DFT results

An O atom (neighbours Ga at 1.93 Å (which has 3 O), Ga at 1.97 Å (4 O), Zn at 2.10 Å (5 O), In at 2.27 Å (5 O); 2.87 Å from the defect) at an O vacancy (charge 0; the missing O was bonded to 2 Ga and 1 Zn; nearest metals Ga at 1.5 Å, Ga at 1.5 Å, Zn at 2.0 Å, Ga at 2.9 Å and Zn at 3.5 Å) in amorphous In-Ga-Zn oxide (In:Ga:Zn = 1:3:2) was studied in r2SCAN ΔSCF (remark: not checked against measurements; a learned potential made the glass), where its core-level O 1s binding-energy shift (relative to its element's mean in the defect-free film) equals 0.28 eV.

An O atom (neighbours In at 2.08 Å (which has 4 O), In at 2.19 Å (5 O), In at 2.22 Å (5 O); 2.12 Å from the defect) at an O vacancy with one H 4.0 Å away (charge -1; as H on metal; the missing O was bonded to 4 In; the metals nearest to the vacant site are In at 1.7 Å, In at 1.9 Å, In at 2.0 Å, Zn at 3.7 Å and Ga at 3.8 Å) in amorphous InGaZnO_x (In/Ga/Zn molar ratio 4/1/1) was studied in LAK ΔSCF on r2SCAN geometries (remark: not checked against measurements; a learned potential made the glass; metals trap two of the electrons, and in HSE06 such forms are almost never as stable as charge +1; without the cell's charged background, about 0.2 eV higher per unit of positive charge), where its core-level O 1s binding-energy shift (relative to its element's mean in the defect-free film) equals -0.86 eV.

Within PBEsol ΔSCF on r2SCAN geometries, Sc on Al's site in rhombohedral LaAlO3 in R-3c (charge 0, atom: O with 1 Al at 1.84 Å, 1 Sc at 2.03 Å and 4 La at 2.49 to 2.97 Å, 2.0 Å from the defect) (remark: such values missed their lab check) is found to have a core-level O 1s binding-energy shift (relative to the perfect crystal) of -0.14 eV.

Within HSE06 ΔSCF on r2SCAN geometries, an O atom (neighbours Zn at 1.99 Å (which has 4 O), Zn at 2.00 Å (4 O), Zn at 2.06 Å (4 O), In at 2.20 Å (4 O); 2.74 Å from the defect) at an O vacancy (charge +2; the missing O was bonded to 1 In and 3 Zn; nearest metals Zn at 2.3 Å, Zn at 2.3 Å, Zn at 2.5 Å, In at 2.5 Å and Zn at 3.1 Å) in amorphous In-Zn oxide (In:Zn = 1:3) (remark: not checked against measurements; a learned potential made the glass; includes a lasting rearrangement of the glass; without the cell's charged background, about 0.2 eV higher per unit of positive charge) is found to have a core-level O 1s binding-energy shift (relative to its element's mean in the defect-free film) of 0.41 eV.